{"compound": "orthorhombic AlBNAs", "space_group": "Pmm2, orthorhombic", "method": "PET-OMat-S (machine-learned potential)", "lowest optical phonon frequency at Γ (imaginary shown as negative) [cm^-1]": 149.0}
{"compound": "TiWAl2Ru2", "space_group": "Imm2", "method": "MACE-MPA-0 (machine-learned potential)", "lowest optical phonon frequency at Γ (imaginary shown as negative) [cm^-1]": -90.25}
{"compound": "CuWMoAl", "space_group": "F-43m", "method": "SevenNet-l3i5 (machine-learned potential)", "lowest optical phonon frequency at Γ (imaginary shown as negative) [cm^-1]": 112.6}
{"compound": "rhombohedral ZrV4N5", "space_group": "R-3m, rhombohedral", "method": "MACE-MPA-0 (machine-learned potential)", "lowest optical phonon frequency at Γ (imaginary shown as negative) [cm^-1]": 83.51}
{"compound": "cubic LuNiP", "space_group": "F-43m, cubic", "method": "PBE+U", "lowest optical phonon frequency at Γ (imaginary shown as negative) [cm^-1]": 183.3}
{"compound": "Au3Cu", "space_group": "Pm-3m", "system": "+1% biaxial strain in the (001) plane", "method": "EAM (force field)", "lowest optical phonon frequency at Γ (imaginary shown as negative) [cm^-1]": 79.91}
{"compound": "zinc-blende GaN", "space_group": "F-43m", "system": "+2.4% uniaxial strain along [001]", "method": "revPBE+D3", "lowest optical phonon frequency at Γ (imaginary shown as negative) [cm^-1]": 565.5}
{"compound": "orthorhombic ordered Si0.125Ge0.875", "space_group": "Pmm2, orthorhombic", "system": "+0.75% shear deformation between [100] and [010]", "method": "PBE", "lowest optical phonon frequency at Γ (imaginary shown as negative) [cm^-1]": 72.26}